Calculated properties

r2SCAN meta-GGA gives cubic YRuGa3 (Pm-3m) a length of lattice vector a of 6.388 Å. PBEsol + Boltzmann transport with a constant relaxation time gives B20 RhSn (r2SCAN-optimized geometry) (remark: the same calculation in r2SCAN missed its lab check on Hall coefficients for a constant mean free path; the mean Hall coefficient's sign depends on the scattering that is assumed) an ordinary low-field Hall coefficient R_H at 295 K (negative for electrons) of 12.7 ×10⁻¹⁰ m³/C.